Simulation summary

Na<sub>2</sub>Cr<sub>2</sub>NpS<sub>6</sub> (C2/m, monoclinic), 237Np Mössbauer spectrum
functional: r2SCAN meta-GGA
Np isomer shift relative to NpAl<sub>2</sub>: -6 mm/s

La4BiPSe2 (P2/m)
functional: r²SCAN+rVV10
real part ε<sub>1</sub> of the complex permittivity for 633 nm light: 7.3
imaginary part of the relative permittivity at 633 nm: 3.6

Ra<sub>3</sub>In<sub>2</sub>O<sub>5</sub>Cl<sub>2</sub> (I4/mmm, tetragonal)
functional: r²SCAN shifted to the HSE06 gap
index of refraction at 589 nm for light polarized perpendicular to the c-axis: 2.01
refractive index n<sub>c</sub> at 589 nm: 1.96

defect chalcopyrite HgAl<sub>2</sub>Te<sub>4</sub>
functional: r²SCAN + SOC
r2SCAN+SOC band gap: 1.29 eV

Mn<sub>2</sub>PtZn (F-43m, cubic)
functional: r²SCAN + SOC
spin magnetization μ₀M: 0.06 T

C<sub>4</sub>H<sub>12</sub>N<sub>4</sub>O<sub>6</sub> (C2/c, monoclinic)
functional: HSE06 hybrid DFT
calculated energy band gap: 5.41 eV

FeNi<sub>3</sub>Pt<sub>2</sub> (Fmmm, orthorhombic)
functional: r2SCAN meta-GGA
mean Bader effective charge Q<sub>B</sub> of Fe: 0.76 e
mean Bader effective charge Q<sub>B</sub> of Ni: 0.18 e
mean Bader effective charge Q<sub>B</sub> of Pt: -0.65 e

Pd<sub>8</sub>In<sub>2</sub>Se (Immm, orthorhombic)
functional: r2SCAN meta-GGA
mean Pd Bader volume: 16.9 Å³
mean In Bader volume: 14.9 Å³
mean Se Bader volume: 15.6 Å³

Ba<sub>2</sub>CaO<sub>2</sub>F<sub>2</sub> (I4/mmm, tetragonal)
functional: r2SCAN meta-GGA
mean Bader effective charge Q<sub>B</sub> of Ba: 1.57 e
mean Bader effective charge Q<sub>B</sub> of Ca: 1.53 e
mean Bader effective charge Q<sub>B</sub> of O: -1.47 e
mean Bader effective charge Q<sub>B</sub> of F: -0.88 e

LaYPd4Al2 (P-6m2)
functional: r2SCAN meta-GGA
K<sub>0</sub>: 100 GPa

Y<sub>2</sub>Sc<sub>3</sub>Si<sub>4</sub> (Pnma, orthorhombic)
functional: r2SCAN meta-GGA
calculated energy band gap: 0.00 eV

BaAuGeTe<sub>3</sub> (P2<sub>1</sub>/m, monoclinic)
functional: r²SCAN+rVV10
maximum ρλ over the transport axes: 88.9 ×10⁻¹⁶ Ω m²